DFT results

formula  case  functional  remark  result
SiClOCH(CH3)2 adsorbed on Si/Ti-terminated Ti5Si3(0001)  -  rev-vdW-DF2  the program warned about an electronic state  shortest bond from adsorbate O to surface Ti 2.07 Å; shortest bond from adsorbate Si to surface Ti 2.44 Å; shortest bond from adsorbate Cl to surface Ti 2.50 Å; C-C bond length within the adsorbate 1.52 Å; C-O bond length within the adsorbate 1.47 Å; O-Si bond length within the adsorbate 1.75 Å
an O vacancy near the interface of orthorhombic HfO2(100) on amorphous SiO2  1.9 Å into the amorphous SiO2 from interface 1, total charge 0, reaction: Si-Si + H2O → Si-OH + H-Si  HISS + transition-state theory with a kT/h prefactor  one path at one site in one model; the bonds that change differ from those named; not checked against measurements  log10 of the zero-point-corrected forward rate per second (at 125 °C) -15.3; log10 of the zero-point-corrected forward rate per second (at 400 °C) -3.5; log10 of the zero-point-corrected reverse rate per second (at 125 °C) -11.1; log10 of the zero-point-corrected reverse rate per second (at 400 °C) -1.0
the gas-phase dissociative ionization e⁻ + PtCp2 → PtCp + Cp⁺ + 2 e⁻  -  r2SCAN-D4//ωB97X-D3(BJ)  not checked against measurements  thermochemical threshold energy at 0 K 11.45 eV
m-ZrO2  Ru_Zr center, charge 0, spin 1, about C1 symmetry, nucleus: Ru with 6 O at 1.89 to 2.17 Å, part of the defect and with the most spin  HSE06  -  net spin on the atom (in its Voronoi cell) 1.591 electrons; net s spin on the atom (in its PAW sphere) 0.007 electrons; net p spin on the atom (in its PAW sphere) 0.008 electrons; net d spin on the atom (in its PAW sphere) 1.532 electrons; net f spin on the atom (in its PAW sphere) 0.001 electrons